Computed values

Calculations on Sc5Al3N8 (space group R-3m, rhombohedral) with MACE-MPA-0 (machine-learned potential) yield an elastic stiffness coefficient c44 of 133.8 GPa and a ν (Hill average) of 0.231.
With MACE-MPA-0 (machine-learned potential), we obtain for Sc3RuCoAlGa3 (space group P-6, hexagonal) an elastic stiffness coefficient c44 of 65.98 GPa, a highest Γ-point phonon frequency of the simulation cell of 283.6 1/cm, a mixing energy relative to Sc3RuCoGa4 and Sc3RuCoAl4 in the P-6 structure of 30.43 meV/atom, a ν (Hill average) of 0.267, an isotropic aggregate VP of 5.596 km/s and a speed of sound (shear waves, polycrystal) of 3.156 km/s.
Calculations on TiCo2Al2 (space group R3m) with EAM (force field) (remark: doubtful: it relaxed to a cell whose proportions differ from the given one's by over 8%) yield an elastic stiffness coefficient c44 of 39.62 GPa, a ν (Hill average) of 0.315, an isotropic aggregate VP of 5.787 km/s, a speed of sound (shear waves, polycrystal) of 3.005 km/s and a Debye temperature from elastic constants of 409.8 K.
With EAM (force field), we obtain for Co3AgCu2 (space group P3m1) an elastic stiffness coefficient c44 of 38.92 GPa, a ν (Hill average) of 0.358, an isotropic aggregate VP of 4.686 km/s, a speed of sound (shear waves, polycrystal) of 2.205 km/s and a Debye temperature from elastic constants of 317.9 K.